Simulation summary

r²SCAN+rVV10 run on Na3CrV2Te6 [C2/m] finished: Drude plasma energy ħΩ_p = 0.98 eV, root-mean-square Fermi velocity = 1.72 ×10⁵ m/s, product of electrical resistivity ρ and carrier mean free path λ = 104 ×10⁻¹⁶ Ω m², smallest principal plasma frequency = 0.45 eV, maximum Drude plasma frequency = 1.20 eV, product of bulk resistivity and mean free path (ρ_0λ) along the optimal axis = 66.7 ×10⁻¹⁶ Ω m²
r²SCAN run on VMoCr2 [No. 216] finished: Drude plasma energy ħΩ_p = 5.24 eV, root-mean-square Fermi velocity = 3.96 ×10⁵ m/s, product of electrical resistivity ρ and carrier mean free path λ = 8.28 ×10⁻¹⁶ Ω m², spin polarization of the current = 7 %